1. Zn2CdS3 (Cmc21): PET-OMat-S+D3(BJ) (machine-learned potential) enthalpy of mixing ΔH_mix from the P63mc end members ZnS and CdS 2.789 meV atom⁻¹